DFT results

We ran r2SCAN+rVV10 shifted to the HSE06 gap on In4CdP4Se (R3m, No. 160) and found that its long-wavelength refractive index is 2.94, its high-frequency dielectric constant is 8.66, its index of refraction at 589 nm is 3.31, its Δn (long-wavelength limit) is 0.008, its Δn(589 nm) is 0.013 and its lowest photon energy with direct absorption coefficient α_dir ≥ 1 μm⁻¹ is 1.36 eV. When GaPd3Ca2 (R-3m, No. 166) is calculated with r2SCAN meta-GGA, the stiffness coefficient c11 is 160 GPa, the stiffness coefficient c12 is 57.1 GPa, the stiffness coefficient c13 is 63.4 GPa, the stiffness coefficient c33 is 172 GPa, the stiffness coefficient c44 is 23.3 GPa and the stiffness coefficient c14 is 5.6 GPa. When La2Pd4InAs3 (P-4m2) is calculated with r2SCAN meta-GGA, the resistivity × MFP, worst axis is 36.3 ×10⁻¹⁶ Ω m². When Al2Pd (Pnma, No. 62) is calculated with r2SCAN meta-GGA, the stiffness coefficient c11 is 128 GPa, the stiffness coefficient c12 is 127 GPa, the stiffness coefficient c13 is 74.8 GPa, the stiffness coefficient c22 is 262 GPa, the stiffness coefficient c23 is 102 GPa and the stiffness coefficient c33 is 236 GPa. When ScBi3O6 (P2_1/c, No. 14) is calculated with r2SCAN shifted to the HSE06 gap, the n(589 nm, E ⊥ ab) is 2.53, the refractive index at 589 nm for light polarized along b is 2.54 and the real part of the refractive index for E ∥ a at 589 nm is 2.57. We ran r2SCAN+rVV10 on CdF4 (C2/m, No. 12) and found that its electron band mass is 2.80 m_e. When Mg5O9H8 (P-3m1, No. 164) is calculated with r2SCAN+rVV10 shifted to the HSE06 gap, the lowest photon energy with direct absorption coefficient α_dir ≥ 1 μm⁻¹ is 5.91 eV, the theoretical absorption onset energy minus bandgap is 0.08 eV, the lowest photon energy with direct absorption coefficient α_dir ≥ 10 μm⁻¹ is 7.04 eV, the optical absorption coefficient for vertical transitions at a wavelength of 589 nm is 0.00 per μm and the ideal PCE at 0.5 μm absorber thickness (direct transitions only) is 0.0 %. When SnNi3Sb5 (P2/m, No. 10) is calculated with r2SCAN meta-GGA, the average Bader charge of Ni is -0.35 e, the average Bader charge of Sn is 0.41 e and the average Bader charge of Sb is 0.13 e. When TlMn2Se4 (P2/m) is calculated with r2SCAN+rVV10, the Tl 6s partial density of states at the Fermi level per eV per Tl atom is 0.036, the Tl 6p partial density of states at the Fermi level per eV per Tl atom is 0.19, the Mn 3d partial density of states at the Fermi level per eV per Mn atom is 0.39 and the Se 4p partial density of states at the Fermi level per eV per Se atom is 0.41. When Al3Ni7 (C2/m, No. 12) is calculated with r2SCAN meta-GGA, the mean atomic volume is 11 Å³/atom. When Li4As2O7 (P-1) is calculated with r2SCAN meta-GGA, the compression modulus is 52 GPa. When C6H13Cl2CoN5O4 (P-1, No. 2) is calculated with r2SCAN+rVV10, the electron occupation of the 3d subshell per cobalt atom is 7.2, the VBM-referenced center of mass of the occupied Co 3d partial DOS is -1.86 eV, the electron occupation of the 2p subshell per carbon atom is 2.5, the VBM-referenced center of mass of the occupied C 2p partial DOS is -6.30 eV, the electron occupation of the 2p subshell per oxygen atom is 5.0 and the VBM-referenced center of mass of the occupied O 2p partial DOS is -5.53 eV. When Y2NiPd3Ga4 (P-4m2) is calculated with r2SCAN meta-GGA, the minimum Ni–Ga interatomic distance is 2.44 Å, the minimum Pd–Ga interatomic distance is 2.44 Å and the minimum Y–Pd interatomic distance is 3.13 Å. We ran r2SCAN meta-GGA on Ni3Co3Nb2 (Pmmm, No. 47) and found that its ⟨ε_2^inter⟩ (800–2500 nm) is 38. We ran r2SCAN+rVV10 on YRbSeS (P6_3mc, No. 186) and found that its V_zz(Se) is 0.58 ×10²¹ V/m², its electric field gradient asymmetry η at the selenium nucleus is 0.00, its V_zz(S) is -0.50 ×10²¹ V/m², its electric field gradient asymmetry η at the sulfur nucleus is 0.00, its magnitude of e²qQ/h at the S site is 0.846 MHz and its maximum sulfur nuclear quadrupole resonance (NQR) frequency is 0.423 MHz. We ran r2SCAN+U on FeGdPoO6 (P-31c, No. 163) and found that its DOS effective mass m_d* of the conduction band is 0.73 m_e, its effective density of states in the conduction band at 300 K is 1.6e+19 cm⁻³, its energy difference from the first conduction band to the next with the same spin is 0.00 eV, its energy separation to the opposite-spin conduction band minimum is 0.17 eV, its m_h* is 2.8 m_e and its m*_DOS,h is 3.2 m_e. We ran r2SCAN+rVV10 on C16H13IN2O (P-1) and found that its theoretical E_gap is 3.2 eV. When ordered Sr0.5Ca0.5RuSi (P4mm, No. 99) is calculated with r2SCAN meta-GGA, the DOS(E_F) is 0.32 per eV per atom. We ran r2SCAN meta-GGA on BiPaMoO6 (P-31c) and found that its net magnetization is 0.0 μB per atom. When Cu2ScAlO4 (P-3m1) is calculated with r2SCAN meta-GGA, the compression modulus is 163 GPa. When PbKCs2F8 (P2/m, No. 10) is calculated with r2SCAN meta-GGA, the E_f is -2.4 eV/atom. When GaV2Ta (P4/mmm, No. 123) is calculated with r2SCAN meta-GGA, the electron occupation of the 5d subshell per tantalum atom is 4.2, the centroid of the occupied Ta 5d PDOS (E_F = 0) is -2.18 eV, the electron occupation of the 3d subshell per vanadium atom is 3.9, the centroid of the occupied V 3d PDOS (E_F = 0) is -1.77 eV, the electron occupation of the 4s subshell per gallium atom is 1.1 and the centroid of the occupied Ga 4s PDOS (E_F = 0) is -7.25 eV. When RuCaB (P4/nmm, No. 129) is calculated with r2SCAN+rVV10 (remark: metallic, and in good metals electrons carry most of the heat), the electronic thermal conductivity at 300 K from the Wiedemann–Franz law (r2SCAN) is 37 W/(m·K), the K/μ is 1.52, the longitudinal sound velocity is 4.57 km s⁻¹, the transverse wave speed c_T is 2.70 km s⁻¹, the average speed of sound is 2.99 km s⁻¹, the characteristic Debye temperature Θ is 323 K and the lower limit of lattice thermal conductivity is 0.73 W/(m·K). When VNbCa2O6 (P2_1/c, No. 14) is calculated with r2SCAN+U, the shear elastic modulus is 96.8 GPa, the E-modulus is 246 GPa, the lateral contraction ratio ν is 0.27, the crystal density is 4.57 g/cc, the incompressibility K is 177 GPa and the elastic anisotropy (universal index) is 0.10.